Computed values

Compound, Symmetry, Method, Absorption of a small sphere in water (400 to 700 nm) [μm²/μm³], Absorption of a small sphere in water (700 to 1350 nm) [μm²/μm³]
La2NSe, #166, r2SCAN, 8.1, 22